Computed values

Q: What does DFT (PBE) give for MgCdSn2O6 (R3) (+1.8% shear strain between [11-20] and [0001])?
A: The average electron effective mass is 0.22 m_e.

Task: estimate the DFT (PBEsol) result for Nd2ZnVO6 (P4/mmm).
Answer: enthalpy of formation -2.65 eV atom⁻¹

Task: estimate the DFT (PBE) result for ScZnInO4 (R3m).
Answer: enthalpy of formation -2.18 eV atom⁻¹

Task: estimate the PET-OMat-S (machine-learned potential) result for Ge5SSe4 (R-3m).
Answer: bulk modulus B0 51 GPa